First-principles data

1. MgV4Co5 (P4/mmm, #123): DFT (r2SCAN) (remark: doubtful) density of states N(E) averaged over approximately E_F ± 0.2 eV 0.487 states/eV per atom, maximum local spin moment 1.512 Bohr magnetons
2. Gd2CN2O2 (P-3m1, #164), lattice parameters set to Ho2CN2O2 values: SCAN0 calculated band gap 5.8 eV
3. LuSeH (P-6m2, #187): hybrid DFT (HSE06) calculated band gap 2.2 eV
4. VPd6Au2 (C2/m, #12): hybrid DFT (HSE06) density of states N(E) averaged over approximately E_F ± 0.2 eV 0.288 states/eV per atom, spin polarisation in the vicinity of the Fermi level 2.75 %, maximum local spin moment 1.955 Bohr magnetons
5. CrN (I4/mmm, #139), (110) plane strained biaxially by +2%: MVS net magnetic moment μ 0.0 Bohr magnetons per atom
6. V2PdCu (P4/mmm, #123): DFT-LDA elastic stiffness coefficient c13 178.2 GPa, elastic stiffness coefficient c33 327.4 GPa, elastic stiffness coefficient c44 132.2 GPa, VRH Poisson's ratio 0.340
7. SrZn2InGe (I4mm, #107): DFT (r2SCAN) average volume per atom 22 Å³/atom
8. CaLaRh4Ge4 (P4/mmm, #123): DFT (r2SCAN) calculated band gap 0.0 eV
9. AlS2 (P-1, #2): DFT-LDA calculated minimum direct band gap 1.332 eV
10. Ca2AgPt3 (R-3m): hybrid DFT (HSE06) enthalpy of formation -0.8 eV atom⁻¹
11. UPb2 (Cmmm, #65): hybrid DFT (HSE06) density of states N(E) averaged over approximately E_F ± 0.2 eV 0.476 states/eV per atom, spin polarisation in the vicinity of the Fermi level 10.84 %, maximum local spin moment 2.730 Bohr magnetons
12. Ti4Rh4Bi3As (P-43m): DFT (PBEsol) median optical excitation energy 2.472 eV